Relaxed structures from a DFT study of HCO adsorbed on Ru(10-15) precovered with 1.2 chd per nm²

They can include metastable forms and reference structures, such as a clean host or a free molecule. Learned potentials proposed many of the starting structures, and made any amorphous part.

A slab (C13H17ORu100), relaxed in rev-vdW-DF2 with the first 50 atoms held:
131
Lattice="14.2115 0 0 -6.4626 11.9131 0 0 0 25" pbc="T T F"
Ru 7.378 0.919 6
Ru 6.086 3.301 6
Ru 4.793 5.684 6
Ru 3.501 8.067 6
Ru 2.208 10.449 6
Ru 0.273 0.148 6.134
Ru -1.02 2.53 6.134
Ru -2.312 4.913 6.134
Ru -3.605 7.296 6.134
Ru -4.897 9.678 6.134
Ru 4.793 1.058 6.803
Ru 3.501 3.441 6.803
Ru 2.208 5.824 6.803
Ru 0.916 8.206 6.803
Ru -0.377 10.589 6.803
Ru 11.899 0.287 6.937
Ru 10.607 2.67 6.937
Ru 9.314 5.053 6.937
Ru 8.022 7.435 6.937
Ru 6.729 9.818 6.937
Ru 2.208 1.198 7.607
Ru 0.916 3.581 7.607
Ru -0.377 5.963 7.607
Ru -1.669 8.346 7.607
Ru -2.962 10.729 7.607
Ru 9.314 0.427 7.741
Ru 8.022 2.81 7.741
Ru 6.729 5.192 7.741
Ru 5.437 7.575 7.741
Ru 4.144 9.957 7.741
Ru -0.377 1.338 8.411
Ru -1.669 3.72 8.411
Ru -2.962 6.103 8.411
Ru -4.254 8.485 8.411
Ru -5.547 10.868 8.411
Ru 6.729 0.567 8.544
Ru 5.437 2.949 8.544
Ru 4.144 5.332 8.544
Ru 2.852 7.714 8.544
Ru 1.559 10.097 8.544
Ru 11.25 1.477 9.214
Ru 9.957 3.86 9.214
Ru 8.665 6.242 9.214
Ru 7.372 8.625 9.214
Ru 6.08 11.008 9.214
Ru 4.144 0.706 9.348
Ru 2.852 3.089 9.348
Ru 1.559 5.471 9.348
Ru 0.267 7.854 9.348
Ru -1.026 10.237 9.348
Ru 8.666 1.623 9.987
Ru 7.376 3.993 10.008
Ru 6.085 6.387 10.001
Ru 4.786 8.774 10
Ru 3.496 11.153 10.029
Ru 1.576 0.856 10.126
Ru 0.276 3.234 10.112
Ru -1.022 5.615 10.117
Ru -2.309 7.998 10.13
Ru -3.601 10.381 10.12
Ru 6.08 1.76 10.81
Ru 4.782 4.143 10.796
Ru 3.482 6.519 10.79
Ru 2.202 8.896 10.78
Ru 0.905 11.299 10.809
Ru 13.169 0.996 10.949
Ru 11.894 3.365 10.946
Ru 10.601 5.739 10.946
Ru 9.298 8.13 10.924
Ru 8 10.507 10.941
Ru 3.487 1.892 11.649
Ru 2.174 4.262 11.636
Ru 0.867 6.632 11.617
Ru -0.399 9.044 11.642
Ru 7.987 5.883 11.713
Ru 6.701 8.263 11.701
Ru 5.424 10.655 11.725
Ru -1.694 11.417 11.651
Ru 10.618 1.095 11.77
Ru 9.288 3.548 11.765
Ru 0.881 2.023 12.339
Ru -0.399 4.407 12.325
Ru -1.681 6.777 12.333
Ru -2.984 9.148 12.336
Ru -4.305 11.584 12.325
Ru 7.973 1.254 12.529
Ru 6.638 3.647 12.484
Ru 5.402 5.982 12.454
Ru 4.133 8.372 12.495
Ru 2.804 10.746 12.484
Ru 12.6 2.203 13.139
Ru 11.328 4.586 13.13
Ru 9.984 6.944 13.123
Ru 8.719 9.35 13.137
Ru 7.423 11.761 13.085
Ru 5.46 1.44 13.241
Ru 4.185 3.809 13.231
Ru 0.264 10.969 13.233
C 9.824 2.253 13.307
Ru 2.862 6.215 13.262
Ru 1.515 8.587 13.263
H 8.972 1.794 14.026
O 10.768 2.764 14.161
H -2.701 9.597 14.375
H 3.248 10.909 14.455
C 4.664 8.184 14.613
H 5.674 7.744 14.653
C 3.627 7.208 15.035
H 5.39 10.193 15.032
C 8.955 7.261 15.114
H 8.196 6.475 15.16
C 8.51 8.639 15.201
C -4.754 9.705 15.189
C 10.337 6.944 15.278
C 2.32 7.77 15.306
C 2.079 9.192 15.258
C -3.269 9.421 15.339
C 3.242 10.169 15.325
C 4.61 9.496 15.389
H 7.47 8.834 15.477
H -5.093 10.681 15.549
H 10.568 5.919 15.596
H 3.931 6.325 15.62
H -1.902 7.763 15.632
H 1.57 7.134 15.787
C -2.956 8.008 15.842
H 1.173 9.521 15.783
H -2.812 10.176 16.004
H 3.103 10.855 16.18
H 4.833 9.271 16.454
H -3.075 7.997 16.944

A slab (C13H17ORu100), relaxed in rev-vdW-DF2 with the first 50 atoms held:
131
Lattice="14.2115 0 0 -6.4626 11.9131 0 0 0 25" pbc="T T F"
Ru 7.378 0.919 6
Ru 6.086 3.301 6
Ru 4.793 5.684 6
Ru 3.501 8.067 6
Ru 2.208 10.449 6
Ru 0.273 0.148 6.134
Ru -1.02 2.53 6.134
Ru -2.312 4.913 6.134
Ru -3.605 7.296 6.134
Ru -4.897 9.678 6.134
Ru 4.793 1.058 6.803
Ru 3.501 3.441 6.803
Ru 2.208 5.824 6.803
Ru 0.916 8.206 6.803
Ru -0.377 10.589 6.803
Ru 11.899 0.287 6.937
Ru 10.607 2.67 6.937
Ru 9.314 5.053 6.937
Ru 8.022 7.435 6.937
Ru 6.729 9.818 6.937
Ru 2.208 1.198 7.607
Ru 0.916 3.581 7.607
Ru -0.377 5.963 7.607
Ru -1.669 8.346 7.607
Ru -2.962 10.729 7.607
Ru 9.314 0.427 7.741
Ru 8.022 2.81 7.741
Ru 6.729 5.192 7.741
Ru 5.437 7.575 7.741
Ru 4.144 9.957 7.741
Ru -0.377 1.338 8.411
Ru -1.669 3.72 8.411
Ru -2.962 6.103 8.411
Ru -4.254 8.485 8.411
Ru -5.547 10.868 8.411
Ru 6.729 0.567 8.544
Ru 5.437 2.949 8.544
Ru 4.144 5.332 8.544
Ru 2.852 7.714 8.544
Ru 1.559 10.097 8.544
Ru 11.25 1.477 9.214
Ru 9.957 3.86 9.214
Ru 8.665 6.242 9.214
Ru 7.372 8.625 9.214
Ru 6.08 11.008 9.214
Ru 4.144 0.706 9.348
Ru 2.852 3.089 9.348
Ru 1.559 5.471 9.348
Ru 0.267 7.854 9.348
Ru -1.026 10.237 9.348
Ru 8.676 1.624 10.011
Ru 7.378 4.001 10.009
Ru 6.087 6.386 10.009
Ru 4.788 8.766 10.012
Ru 3.505 11.151 10.019
Ru 1.572 0.845 10.128
Ru 0.276 3.234 10.113
Ru -1.009 5.617 10.124
Ru -2.304 7.999 10.129
Ru -3.609 10.383 10.127
Ru 6.085 1.75 10.791
Ru 4.788 4.142 10.794
Ru 3.497 6.525 10.793
Ru 2.205 8.912 10.777
Ru 0.903 11.278 10.79
Ru 13.177 0.977 10.948
Ru 11.887 3.365 10.943
Ru 10.588 5.747 10.941
Ru 9.295 8.132 10.924
Ru 7.999 10.511 10.96
Ru 3.482 1.888 11.646
Ru -0.395 9.044 11.635
Ru -1.712 11.407 11.639
Ru 10.576 1.115 11.718
Ru 9.289 3.491 11.731
Ru 2.184 4.272 11.652
Ru 7.989 5.886 11.717
Ru 0.902 6.659 11.65
Ru 6.703 8.26 11.713
Ru 5.412 10.639 11.713
Ru 0.914 2.034 12.311
Ru -0.402 4.417 12.324
Ru -1.681 6.769 12.325
Ru -2.981 9.157 12.33
Ru -4.304 11.576 12.338
Ru 7.984 1.265 12.475
Ru 6.675 3.622 12.472
Ru 5.388 6.001 12.471
Ru 4.069 8.383 12.478
Ru 2.818 10.773 12.475
Ru 12.606 2.243 13.135
Ru 11.308 4.579 13.084
Ru 9.99 6.936 13.115
Ru 5.488 1.429 13.227
Ru 4.195 3.812 13.232
Ru 2.921 6.179 13.233
Ru 8.729 9.319 13.151
Ru 7.397 11.768 13.166
Ru 1.595 8.534 13.287
Ru 0.295 11.012 13.334
H -2.648 9.525 14.361
H 4.59 11.356 14.387
C 0.631 10.16 15.04
C 9.117 7.044 15.13
C -0.829 2.101 15.207
C 11.969 2.301 15.212
H 8.395 6.227 15.213
C 10.52 6.802 15.241
C 8.621 8.404 15.196
C -4.696 9.515 15.202
C 6.587 11.534 15.211
C -0.3 0.748 15.264
H 10.037 1.336 15.304
O 1.273 9.072 15.253
C -3.198 9.3 15.326
C 5.078 11.68 15.331
H -0.144 2.929 15.403
H 7.564 8.541 15.449
H 11.627 3.309 15.493
H 10.819 5.783 15.527
H 0.746 0.632 15.564
H -1.745 7.702 15.552
H -5.068 10.456 15.613
H 6.989 10.585 15.57
C 11.061 1.185 15.685
C -2.802 7.894 15.794
H 0.129 10.607 15.933
H -2.768 10.062 16
H 4.718 10.969 16.094
H 11.002 1.277 16.788
H -2.886 7.86 16.9

A slab (C13H17ORu100), relaxed in rev-vdW-DF2 with the first 50 atoms held:
131
Lattice="14.2115 0 0 -6.4626 11.9131 0 0 0 25" pbc="T T F"
Ru 7.378 0.919 6
Ru 6.086 3.301 6
Ru 4.793 5.684 6
Ru 3.501 8.067 6
Ru 2.208 10.449 6
Ru 0.273 0.148 6.134
Ru -1.02 2.53 6.134
Ru -2.312 4.913 6.134
Ru -3.605 7.296 6.134
Ru -4.897 9.678 6.134
Ru 4.793 1.058 6.803
Ru 3.501 3.441 6.803
Ru 2.208 5.824 6.803
Ru 0.916 8.206 6.803
Ru -0.377 10.589 6.803
Ru 11.899 0.287 6.937
Ru 10.607 2.67 6.937
Ru 9.314 5.053 6.937
Ru 8.022 7.435 6.937
Ru 6.729 9.818 6.937
Ru 2.208 1.198 7.607
Ru 0.916 3.581 7.607
Ru -0.377 5.963 7.607
Ru -1.669 8.346 7.607
Ru -2.962 10.729 7.607
Ru 9.314 0.427 7.741
Ru 8.022 2.81 7.741
Ru 6.729 5.192 7.741
Ru 5.437 7.575 7.741
Ru 4.144 9.957 7.741
Ru -0.377 1.338 8.411
Ru -1.669 3.72 8.411
Ru -2.962 6.103 8.411
Ru -4.254 8.485 8.411
Ru -5.547 10.868 8.411
Ru 6.729 0.567 8.544
Ru 5.437 2.949 8.544
Ru 4.144 5.332 8.544
Ru 2.852 7.714 8.544
Ru 1.559 10.097 8.544
Ru 11.25 1.477 9.214
Ru 9.957 3.86 9.214
Ru 8.665 6.242 9.214
Ru 7.372 8.625 9.214
Ru 6.08 11.008 9.214
Ru 4.144 0.706 9.348
Ru 2.852 3.089 9.348
Ru 1.559 5.471 9.348
Ru 0.267 7.854 9.348
Ru -1.026 10.237 9.348
Ru 8.671 1.623 10.009
Ru 7.377 4.003 10.006
Ru 6.089 6.388 10.005
Ru 4.797 8.773 10.025
Ru 3.498 11.148 10.016
Ru 1.572 0.853 10.12
Ru 0.275 3.231 10.126
Ru -1.018 5.622 10.129
Ru -2.303 7.997 10.133
Ru -3.601 10.381 10.113
Ru 6.083 1.758 10.796
Ru 4.788 4.149 10.791
Ru 3.483 6.522 10.79
Ru 2.208 8.902 10.777
Ru 0.911 11.289 10.792
Ru 13.17 0.981 10.942
Ru 11.879 3.369 10.924
Ru 9.304 8.127 10.948
Ru 8.004 10.51 10.944
Ru 10.587 5.747 10.957
Ru 3.48 1.885 11.649
Ru 2.174 4.26 11.637
Ru 0.896 6.646 11.636
Ru -0.385 9.038 11.647
Ru 10.57 1.12 11.719
Ru 9.293 3.498 11.712
Ru 7.995 5.882 11.711
Ru 6.698 8.264 11.719
Ru 5.404 10.645 11.734
Ru -1.691 11.415 11.651
Ru 0.899 1.995 12.326
Ru -0.397 4.397 12.329
Ru -1.707 6.811 12.336
Ru -2.966 9.183 12.315
Ru -4.279 11.568 12.318
Ru 7.97 1.243 12.472
Ru 6.678 3.617 12.47
Ru 5.412 6.007 12.477
Ru 4.102 8.403 12.474
Ru 2.784 10.747 12.48
Ru 12.572 2.17 13.116
Ru 8.728 9.391 13.135
Ru 7.425 11.723 13.087
Ru 5.484 1.435 13.232
Ru 4.196 3.82 13.226
Ru 11.316 4.557 13.15
Ru 9.994 7.004 13.163
Ru 0.31 10.991 13.232
Ru 2.931 6.152 13.33
Ru 1.558 8.598 13.292
H -0.066 4.774 14.357
H 7.21 6.561 14.402
C 2.381 6.881 15.036
C 11.707 2.281 15.134
H 10.988 1.462 15.224
C -1.1 2.044 15.24
C 11.208 3.64 15.195
C -2.112 4.754 15.201
C 9.206 6.777 15.215
O 1.797 8.002 15.248
C -4.705 9.261 15.204
C 8.091 9.443 15.21
C -0.613 4.544 15.323
C 7.697 6.903 15.34
C -4.157 7.914 15.26
H 6.173 8.451 15.294
H 10.151 3.775 15.445
H -4.03 10.097 15.4
H 13.415 1.026 15.526
H 0.844 2.951 15.537
H 7.736 10.446 15.493
H -2.485 5.694 15.614
H 9.621 5.835 15.578
H -3.107 7.812 15.553
C 7.195 8.316 15.683
C -0.213 3.14 15.789
H 2.492 6.217 15.928
H -0.186 5.309 15.997
H 7.351 6.193 16.111
H 7.127 8.413 16.785
H -0.288 3.106 16.895
